First-principles data

With optB88-vdW//r2SCAN+rVV10, we obtain for (1,3-cyclohexadiene)(p-cymene)ruthenium adsorbed on Si(100)-(2×1):H with one H per dimer atom (1.18 nm² cell) (remark: not checked against measurements; crowded by its periodic images) an energy change on adsorption of the intact molecule (negative if bound) of -1.02 eV.
Calculations on (cyclopentadienyl)tris(dimethylamido)hafnium adsorbed on a full inhibitor layer of trichloro(propyl)silane (bound by Si(nPr)Cl3 → SiC3H7Cl2* + Cl*; 2.0 per nm²), less one molecule per cell, on bare Cu(111) surface (1.48 nm² cell) with rev-vdW-DF2//r2SCAN+rVV10 (remark: not checked against measurements; the inhibitors move aside, over an unknown barrier) yield an energy change on adsorption of the intact molecule (negative if bound) of -1.30 eV.
With ωB97M-V//r2SCAN+rVV10, we obtain for NH3 adsorbed on a full inhibitor layer of bis(dimethylamino)dimethylsilane (bound by SiMe2(NMe2)2 + H* → SiC4H12N* + C2H7N; 0.7 per nm²) on methylated amorphous SiO2 (a model of SiOCH), with 2.8 Si-CH3 and 1.4 OH per nm² (1.45 nm² cell) (remark: r2SCAN+rVV10 missed its lab check on layers' densities and losses; one patch of a glass that a learned potential made; the slab may have a lower form) an energy change on adsorption of the intact molecule (negative if bound) of -0.36 eV.
With rev-vdW-DF2//r2SCAN+rVV10, we obtain for (tert-butylimido)tris(dimethylamido)tantalum adsorbed on a full inhibitor layer of butanethiol (bound by BuSH → C4H9* + S* + ½ H2; 2.7 per nm²), less one molecule per cell, on bare W(110) surface (1.48 nm² cell) (remark: not checked against measurements; the inhibitors move aside, over an unknown barrier) an energy change on adsorption of the intact molecule (negative if bound) of -0.77 eV.
Calculations on HfCl4 adsorbed on a full inhibitor layer of CF3COOH (bound by CF3COOH + NH2* → C2O2F3* + NH3; 3.4 per nm²) on a-Si3N4 surface bearing 4.3 NH2 groups and 4.3 NH groups per nm² (1.16 nm² cell) with ωB97M-V//r2SCAN+rVV10 (remark: not checked against measurements; one patch of a glass that a learned potential made; the slab has a lower form) yield an energy change on adsorption of the intact molecule (negative if bound) of -1.23 eV.
With HSE06-D3(BJ)//r2SCAN+rVV10, we obtain for HfCl4 adsorbed on a full inhibitor layer of trimethoxy(propyl)silane (bound by Si(nPr)(OMe)3 + H* → SiC5H13O2* + CH4O; 2.0 per nm²) on amorphous TiO2 with 4.1 OH/nm² (1.46 nm² cell) (remark: not checked against measurements; it binds more strongly between the inhibitors; one patch of a glass that a learned potential made) an energy change on adsorption of the intact molecule (negative if bound) of -1.48 eV.
With rev-vdW-DF2//r2SCAN+rVV10, we obtain for 3-hexyne adsorbed on hydroxylated monoclinic ZrO2(-111), with 4.5 bridging OH per nm² (1.33 nm² cell) (remark: not checked against measurements) an energy change on adsorption of the intact molecule (negative if bound) of -0.67 eV.
With r2SCAN+rVV10, we obtain for (1,3-cyclohexadiene)(p-cymene)ruthenium adsorbed on a full inhibitor layer of butanethiol (bound by BuSH → C4H9S* + ½ H2; 5.7 per nm²) on bare Ru(0001) surface (1.57 nm² cell) (remark: not checked against measurements) an energy change on adsorption of the intact molecule (negative if bound) of -0.67 eV.
Calculations on isopropanol adsorbed on amorphous HfO2 with 6.7 OH/nm² (1.19 nm² cell) with ωB97M-V//r2SCAN+rVV10 (remark: not checked against measurements; one patch of a glass that a learned potential made) yield an energy change on adsorption of the intact molecule (negative if bound) of -1.31 eV.
Calculations on isopropoxodimethylaluminium adsorbed on a full inhibitor layer of aniline (bound by aniline + OH* → C6H6N* + H2O; 4.5 per nm²), less one molecule per cell, on amorphous Al2O3 with 7.2 OH/nm² (1.11 nm² cell) with rev-vdW-DF2//r2SCAN+rVV10 (remark: not checked against measurements; one patch of a glass that a learned potential made; the slab has a lower form) yield an energy change on adsorption of the intact molecule (negative if bound) of -0.82 eV.
With r2SCAN+rVV10, we obtain for Mo(CO)6 adsorbed on a full inhibitor layer of methanesulfonic acid (bound by MeSO3H → CH3SO3* + ½ H2; 5.9 per nm²), less one molecule per cell, on bare Mo(110) (1.54 nm² cell) (remark: not checked against measurements; the reference layer relaxed to a lower form) an energy change on adsorption of the intact molecule (negative if bound) of -0.46 eV.
With optB88-vdW//r2SCAN+rVV10, we obtain for RuO4 adsorbed on amorphous Ta2O5 with 4.7 OH/nm² (1.27 nm² cell) (remark: not checked against measurements; one patch of a glass that a learned potential made; the slab has a lower form) an energy change on adsorption of the intact molecule (negative if bound) of -0.74 eV.
Calculations on MoCl5 adsorbed on a full inhibitor layer of trimethoxy(propyl)silane (bound by Si(nPr)(OMe)3 → SiC5H13O2* + CH3O*; 1.3 per nm²), less one molecule per cell, on bare C54-phase TiSi2(001) (1.57 nm² cell) with r2SCAN+rVV10 (remark: not checked against measurements; the slab has a lower form) yield an energy change on adsorption of the intact molecule (negative if bound) of -8.01 eV.
With HSE06-D3(BJ)//r2SCAN+rVV10, we obtain for acetic acid adsorbed on amorphous WO3 with 4.1 × 10¹⁴ OH/cm² (model of W native oxide) (1.46 nm² cell) (remark: not checked against measurements; one patch of a glass that a learned potential made) an energy change on adsorption of the intact molecule (negative if bound) of -0.98 eV.
Calculations on HfCl4 adsorbed on a full inhibitor layer of bis(dimethylamino)dimethylsilane (bound by SiMe2(NMe2)2 + H* → SiC4H12N* + C2H7N; 1.4 per nm²) on Cu2O(100) with 5.6 bridging OH per nm² (a model of copper's native oxide) (1.43 nm² cell) with r2SCAN+rVV10 (remark: not checked against measurements) yield an energy change on adsorption of the intact molecule (negative if bound) of -1.78 eV.
With optB88-vdW//r2SCAN+rVV10, we obtain for MoO2Cl2 adsorbed on a full inhibitor layer of butyltrihydroxysilane (bound by Si(nBu)(OH)3 → SiC4H11O3* + ½ H2; 5.6 per nm²) on bare TiN(100) (1.78 nm² cell) (remark: not checked against measurements) an energy change on adsorption of the intact molecule (negative if bound) of -0.46 eV.
Calculations on BCl3 adsorbed on Ge(100)-(2×1):H with one H per dimer atom (1.28 nm² cell) with HSE06-D3(BJ)//r2SCAN+rVV10 (remark: not checked against measurements) yield an energy change on adsorption of the intact molecule (negative if bound) of -0.42 eV.